{"formula": "Al_Ru at the Σ5 (210)[001] STGB of CsCl-type RuAl", "case": "replacing Ru at a distance of 1.6 Å from the grain-boundary plane, 1.19 nm² per antisite atom", "xc": "r2SCAN", "remark": "not checked against measurements", "solute segregation energy, referenced to a substitutional site in bulk RuAl (negative values favour segregation) [eV]": 0.21}
{"formula": "perovskite SrZrO3 with 4 Ba for Sr in 8 formula units", "case": "one quasi-random cell, stress-free, space group Pmm2", "xc": "r²SCAN+rVV10", "remark": "not checked against measurements", "normalized projection of the VBM onto O atoms": 0.97, "Zr-projected weight of the conduction band edge": 0.86, "O-projected weight of the conduction band edge": 0.06}
{"formula": "the gas-phase oxidative addition Ru(CH3)Cp(CO) + SiH2Cl2 → Ru(SiH2Cl)(CH3)CpCl(CO)", "xc": "ωB97X-D3(BJ)", "remark": "the bond is only partly broken in the product", "separation in the product of the silicon and chlorine atoms whose bond was cleaved [Å]": 2.48, "Mayer bond order of the broken Si-Cl bond in the product": 0.41, "d(Ru–Si) of the new bond in the product [Å]": 2.40, "Mayer bond index for the Ru-Si bond formed in the product": 0.70, "d(Ru–Cl) of the new bond in the product [Å]": 2.39, "Mayer bond index for the Ru-Cl bond formed in the product": 0.70}
{"formula": "gaseous In(OSiH3)", "case": "name: (siloxo)indium", "xc": "ωB97X-D3(BJ)", "energy of zero-point vibrations [eV]": 0.771, "highest vibrational frequency in the harmonic approximation [cm^-1]": 2216}
{"formula": "reaction Cu(acac)2* → Cu(CH3C(O)CHC(CH2)O)(acac)* + H* on Al-terminated θ-CuAl2(001)", "case": "acac: acetylacetonate", "xc": "harmonic transition-state theory on RPBE//rev-vdW-DF2", "remark": "it probably has a faster way to split", "log10 γ at 300 °C, γ = reaction probability per gas-surface collision": 0.0}
{"formula": "isolated neutral Al–Hg diatomic system", "case": "lowest state found, φ defined by V(r) = (Z_1Z_2e²/4πε_0r)φ(r)", "xc": "scalar-relativistic r²SCAN", "remark": "not checked against measurements", "screening function of the repulsive pair potential at 1.2 Å": 0.00434, "screening function of the repulsive pair potential at 1.3 Å": 0.00311, "screening function of the repulsive pair potential at 1.4 Å": 0.00222, "screening function of the repulsive pair potential at 1.5 Å": 0.00158, "screening function of the repulsive pair potential at 1.6 Å": 0.00111, "screening function of the repulsive pair potential at 1.8 Å": 0.000520}
{"formula": "polar orthorhombic (Pca21) HfO2 with N on 3.12% of the anion sites and compensating vacancies on 1.56% of the O sites", "case": "(111) film at +2% biaxial strain, Hf32O61N2 cell, single domain, axis 1 the long one and 3 along the polarization as counted from fluorite", "xc": "LDA", "remark": "not checked against measurements", "substrate-clamped piezoelectric constant d33,f in the out-of-plane direction [pm/V]": -0.09}
{"formula": "[Sn(H2O)5]²⁺ + C2O4²⁻ = [Sn(C2O4)(H2O)2] + 3 H2O (aqueous)", "case": "ligand, in any protonation state: oxalate", "xc": "ωB97M-V/SMD//B3LYP-D4 with 12 explicit outer waters plus a DLPNO-CCSD(T) correction found without them", "remark": "the same calculation in ωB97M-V/SMD missed its lab check; the method's mean absolute error on like measurements is 2.3 log units", "binding constant expressed as log10 K at 25 °C": 9.7}
{"formula": "Σ17 STGB with boundary plane (334) and tilt axis [1-10] in cubic rock-salt MgO", "xc": "r2SCAN", "remark": "not checked against measurements", "separation work with plain, relaxed crystal surfaces as the final state [J m⁻²]": 4.72, "bulk W_sep on the GB planes [J m⁻²]": 7.03}
{"formula": "L10 PdZn", "sg": "P4/mmm", "case": "(100) top surface, current along [010], single crystal with fully diffuse surfaces", "xc": "r²SCAN + a Boltzmann size-effect model", "remark": "not checked against measurements; its bulk resistivity comes from a calculation that missed its lab check", "295 K resistivity of a square nanowire, 5 nm × 5 nm cross-section [μΩ cm]": 46.9, "295 K resistivity of a square nanowire, 10 nm × 10 nm cross-section [μΩ cm]": 26.1, "295 K resistivity of a square nanowire, 20 nm × 20 nm cross-section [μΩ cm]": 15.4}
{"formula": "an isolated pair of neutral Sc and Tl atoms", "case": "lowest electronic state found, relative to the separate atoms", "xc": "scalar-relativistic PBE0", "remark": "not checked against measurements; lacks spin-orbit coupling, which matters here", "potential energy of interaction with the atoms 1 Å apart [eV]": 181.5, "potential energy of interaction with the atoms 1.1 Å apart [eV]": 120.5, "potential energy of interaction with the atoms 1.2 Å apart [eV]": 81.44, "potential energy of interaction with the atoms 1.3 Å apart [eV]": 55.64, "potential energy of interaction with the atoms 1.4 Å apart [eV]": 38.20, "potential energy of interaction with the atoms 1.5 Å apart [eV]": 26.34}
{"formula": "Cu3Au", "sg": "Pm-3m", "case": "slip by 1/2[1-10] on (111), between atomic planes 2.12 Å apart, under 2% tensile biaxial strain in the plane", "xc": "LDA on r²SCAN geometries", "remark": "not checked against measurements", "unstable stacking fault energy γ_usf with relaxation only normal to the slip plane [mJ/m²]": 653, "generalized stacking fault energy (GSFE) at the end of the slip path, relaxed only normal to the fault plane [mJ/m²]": 173}
{"formula": "two-dimensional α-type In2Se3 monolayer", "case": "with -1% biaxial strain applied, after relaxing an initially polar structure, 4-fold metal sites below 6-fold metal sites", "xc": "LDA", "remark": "not checked against measurements; another form is lower than the polar one", "calculated Eg [eV]": 0.77}
{"formula": "amorphous oxide with a metal composition of In:Ga:Zn = 1:4:1", "case": "Zn atom (bonded to 5 O; 3.76 Å from the defect) at interstitial H (charge +1; as a hydroxyl; nearest metals Ga at 2.5 Å, In at 2.7 Å, Ga at 2.8 Å, In at 3.1 Å and Ga at 3.2 Å)", "xc": "r2SCAN", "remark": "not checked against measurements; a learned potential made the glass; without the cell's charged background, about 0.2 eV higher per unit of positive charge; with the core hole its sign may differ", "initial-state contribution to the Zn 1s binding energy shift from the average over Zn atoms in the defect-free film [eV]": 0.65, "initial-state chemical shift of the Zn 1s XPS binding energy from the same atom's defect-free value [eV]": 0.02}
{"formula": "amorphous In-Ga-Zn oxide (In:Ga:Zn = 1:3:2)", "case": "O atom (bonded to 2 Ga and 1 Zn; 2.43 Å from the defect) at an O vacancy holding one H (charge -1; as H on metal; the missing O was bonded to 2 In, 1 Ga and 1 Zn; nearest metals In at 2.0 Å, In at 2.2 Å, Ga at 2.2 Å, Zn at 2.3 Å and Ga at 3.5 Å)", "xc": "r2SCAN", "remark": "not checked against measurements; a learned potential made the glass; metals trap two of the electrons, and in HSE06 such forms are almost never as stable as charge +1; without the cell's charged background, about 0.2 eV higher per unit of positive charge; with the core hole its sign may differ", "initial-state contribution to the O 1s binding energy shift from the average over O atoms in the defect-free film [eV]": 0.12, "initial-state chemical shift of the O 1s XPS binding energy from the same atom's defect-free value [eV]": 0.40}
{"formula": "gas-phase abstraction reaction of IrF6 with SiH3 to give IrF5 and SiH3F", "xc": "ωB97X-D3(BJ)", "remark": "a ground state's spin is unsure", "reaction entropy ΔSr (298 K, 1 bar) [J/(mol K)]": 35.8, "reaction zero-point energy change ΔE_ZPE [kJ mol⁻¹]": 6.1}